First-principles data

Compound  Space group  Functional  Remark  ΔE_f [eV atom⁻¹]
Ta3Ru4Cu  Pmmm  MACE-MPA-0 (machine-learned potential)  -  -0.32
WPtGe  Pnma  DFT (LDA)  doubtful: it includes the strain energy of another functional's geometry  0.02